{"compound": "SrYIr₄C₄", "space_group": "F222", "method": "MACE-MPA-0 (machine-learned potential)", "formation energy [eV/atom]": 0.02}